DFT results

lead fluoride sulfate (No. 15), (2 0 -1) slab, top layer O₂F, then Pb / r2SCAN meta-GGA / tensile surface stress averaged over directions 0.7 N/m
AgCdInSe3 (Cm), (010) surface, ending in AgCdInSe3 over AgCdInSe3 / r2SCAN+rVV10 / tensile surface stress averaged over directions 0.5 N/m